DFT results

crystal & system & functional & remark & result \\
\hline
Nb6 cluster adsorbed on graphene & most stable configuration found, no reaction with the surface & rev-vdW-DF2 & the same calculation in r2SCAN+rVV10 missed its lab check; the program warned about an electronic state & average binding energy per atom of the supported cluster, free-atom reference (positive = bound) 4.97 eV \\
baddeleyite-type hafnium(IV) oxide & Lu–Ti defect pair ($\mathrm{Lu_{Hf}}$–$\mathrm{Ti_{Hf}}$), lowest-energy configuration for each charge state & HSE06 hybrid DFT & the supercell may bias an open shell's anisotropy; not checked against measurements & CTL (+1/0) referenced to the valence band edge, cell volume changed hydrostatically by -1.5% 0.337 eV; CTL (+1/0) referenced to the valence band edge, cell volume changed hydrostatically by +1.5% 0.350 eV; CTL (+1/0) referenced to the valence band edge, -2% in-plane biaxial strain on (001) 0.326 eV; CTL (+1/0) referenced to the valence band edge, +2% in-plane biaxial strain on (001) 0.394 eV; Fermi level above E$_{V}$ at which the stable charge state changes between +1 and 0, at -1% strain under uniaxial stress along [100] 0.340 eV; Fermi level above E$_{V}$ at which the stable charge state changes between +1 and 0, at +1% strain under uniaxial stress along [100] 0.335 eV \\
indium zinc oxide (amorphous, 5 In per 1 Zn) & In atom (bonded to 6 O at 2.08 to 2.32 Å), sample 5, generated by quenching, no defect introduced & LAK on r²SCAN geometries & such values missed their lab check, which had only other elements; a learned potential made the glass & C_Q (e²qQ/h) of ¹¹⁵In 198 MHz \\
indium gallium oxide (amorphous, 1 In per 1 Ga) & O atom (bonded to 4 In; 2.56 Å from the defect) at an O vacancy with one H 3.2 Å away (charge -1; as H on metal; the missing O was bonded to 1 In and 2 Ga; the metals nearest to the vacant site are In at 1.7 Å, Ga at 1.7 Å, Ga at 2.2 Å, Ga at 2.6 Å and Ga at 3.5 Å) & HSE06 on r²SCAN geometries & such values missed their lab check; a learned potential made the glass; metals trap two of the electrons, and in HSE06 such forms are almost never as stable as charge +1; includes a lasting rearrangement of the glass & electric quadrupole coupling constant C_Q of the O-17 nucleus -2.04 MHz \\
Si(100)-(2×1), with one Cl on each dimer atom & etch step (*Si)2(*SiCl)SiCl + Cl(g) → (*Si)(*SiCl)SiCl2 + *Si• (Cl• breaking the Si-Si back bond; biaxially strained by +2%), 1.23 nm² cell & HSE06-D3(BJ)//r²SCAN+rVV10 with a ωB97M-V cluster correction & not checked against measurements; without the halogen atom's spin-orbit coupling & reactant adsorption energy before reaction (negative means binding) -0.12 eV; reaction energy from the separated reactants to the product -1.49 eV \\
corundum (aluminum(III) oxide) & Mo at an interstitial site, charge +1, spin 1/2, about Ci symmetry, nucleus: Al with 6 O at 1.83 to 2.00 Å, 2.85 Å from the atom with the most spin, mean of 2 alike & DD-PBE0 on HSE06 geometries & the isotropic part lacks core polarization & isotropic hyperfine parameter a for ²⁷Al 3.71 MHz; b(²⁷Al) = (A$_{∥}$ − A$_{iso}$)/2 0.55 MHz \\
the reaction MoF6* → MoF5* + F* on Si-terminated Mo5Si3(110) & - & harmonic transition-state theory on optB88-vdW//rev-vdW-DF2 & the same calculation in rev-vdW-DF2 missed its lab check on barriers; the saddle is mainly another motion than the bond's breaking; further bonds break past the saddle & log₁₀ of the forward rate constant k$_{f}$ (s⁻¹) at 200 °C 7.8; log₁₀ of the forward rate constant k$_{f}$ (s⁻¹) at 300 °C 8.6; log₁₀ of the forward rate constant k$_{f}$ (s⁻¹) at 400 °C 9.2; 300 °C reverse rate constant per site at unit coverages, log10(k/s⁻¹) -1.7; log10 of the reactive sticking probability at 300 °C 0.0 \\
Zn-W co-doped m-Hf$_{0.5}$Zr$_{0.5}$O$_{2}$ (P21/c), 3.12 cat% Zn and 3.12 cat% W & stress-free, Hf$_{15}$Zr$_{15}$ZnWO$_{64}$ SQS supercell, one configuration & DFT (PBEsol) & not checked against measurements & pseudocubic short-axis length 5.104 angstrom; intermediate edge length of the pseudocubic cell 5.182 angstrom; long-axis lattice parameter of the pseudocubic cell 5.275 angstrom \\
polar orthorhombic (Pca21) HfO$_{2}$ with Sc on 6.25% of the cation sites and compensating vacancies on 1.56% of the O sites & ε = +3% (biaxial), (001) film, Hf$_{30}$Sc$_{2}$O$_{63}$ SQS supercell, uniform P reversal along the tetragonal-mediated path & DFT (PBEsol) & not checked against measurements; the tetragonal structure is no minimum here, so the path may pass by others & E$_{reversed}$ − E$_{initial}$ (dopants fixed in place) 6.4 meV per formula unit; switched charge density along c divided by two (P$_{s}$) 39.4 μC cm⁻² \\
polar orthorhombic (Pca21) ZrO$_{2}$ with Sc on 12.5% of the cation sites and compensating vacancies on 3.12% of the O sites & (001) layer strained biaxially by +2%, random alloy modelled by a single Zr$_{28}$Sc$_{4}$O$_{62}$ SQS, no domain walls, long axis as 1 and polarization direction as 3, fluorite taken as the nonpolar reference & DFT-LDA & not checked against measurements & elastic stiffness constant C$_{11}$ 290 GPa; elastic stiffness constant C$_{22}$ 364 GPa; elastic stiffness constant C$_{33}$ 368 GPa; elastic stiffness constant C$_{23}$ 120 GPa; elastic stiffness constant C$_{13}$ 105 GPa; elastic stiffness constant C$_{12}$ 97 GPa \\
fully strained Al$_{0.25}$Ga$_{0.75}$N on (0001) GaN & Ga atom (bonded to 3 N at 1.93 Å; 2.0 Å from the defect's centre; 6.2 Å into the GaN from the interface at the Ga face (0001) of GaN) at an N vacancy (charge +1; 6.2 Å into the GaN from the interface at the N face (000-1) of GaN) in a stack & r²SCAN ΔSCF on HSE06 geometries & atoms' shifts narrowly missed their lab check; one small model of the interface; the alloy is an ordered stand-in & Ga 2p binding energy minus its average over interior sites of the GaN without the defect 0.54 eV \\
N penetration into Pt(111) & N coverage 10.6 nm⁻² (5 per cell), least strongly bound atom, lowest-energy adsorption site → lowest-energy subsurface site (depth ≤ 2.15 Å), others stay on the surface & RPBE + harmonic transition-state theory on rescaled rev-vdW-DF2 geometries and vibrations & not checked against measurements; metastable, as a structure with two adatoms bonded lies lower & log₁₀[k(200 °C)/s⁻¹] -2.4; log₁₀[k(300 °C)/s⁻¹] 0.3; log₁₀[k(400 °C)/s⁻¹] 2.2 \\